First-principles data

Task: estimate the r²SCAN result for alpha-AgCuPO$_{4}$.
Answer: m*$_{DOS}$ (electrons) 19 m_0, effective DOS N$_{c}$ (T = 300 K) 2e+21 cm⁻³, separation between the lowest conduction band and the next one of the same spin 0.00 eV, hole effective mass 16 m_0, hole DOS effective mass 19 m_0 and effective density of states in the valence band at 300 K 2e+21 cm⁻³

Q: What does r²SCAN+rVV10 shifted to the HSE06 gap give for C12H20 [P-1]?
A: The direct optical absorption onset E$_{onset}$ at 1 μm⁻¹ is 5.04 eV, the calculated onset–gap separation (E$_{onset}$ − E$_{gap}$) is 0.01 eV, the direct optical absorption onset E$_{onset}$ at 10 μm⁻¹ is 5.46 eV, the direct absorption coefficient at 589 nm is 0.00 per μm and the ideal PCE at 0.5 μm absorber thickness (direct transitions only) is 0.0 %.

Task: estimate the r²SCAN result for KAl(SO$_{4}$)$_{2}$ [No. 12].
Answer: energy separation between the two highest valence bands 0.17 eV

Task: estimate the r²SCAN result for Er$_{2}$(C$_{2}$O$_{4}$)(HPO$_{3}$)$_{2}$·4H$_{2}$O [No. 2] (remark: 4f levels left out).
Answer: band gap pressure coefficient 10.7 meV/GPa, calculated volume deformation potential of the band gap a$_{V}$ -0.49 eV, calculated rate of change of the minimum vertical gap with the natural logarithm of volume 0.14 eV and bulk modulus 45.5 GPa